With r2SCAN+DMFT at 600 K with a fixed double counting, paramagnetic, with an assumed rate for phonons, we obtain for Mn6RuRh [P4/mmm] a ρ(T = 600 K) calculated within DMFT of 110 μΩ cm and a S(600 K) from paramagnetic DMFT of -2 μV K⁻¹.
With PBEsol, with HSE06's band energies, we obtain for aluminium nitride an acoustic-phonon share of the inverse hole mobility 1/μh (nearest 5%) of 55 %, a hole momentum relaxation time of 32 fs, a mobility of holes in the c direction for tetragonal, trigonal or hexagonal symmetry of 120 cm²/(V s), a μh (best axis, full matrix elements) of 120 cm²/(V s), a thermopower magnitude at a hole density of 10¹⁸ cm⁻³ from the same model of 530 μV K⁻¹ and a m*_DOS,h (HSE06 bands) of 1.62 m0.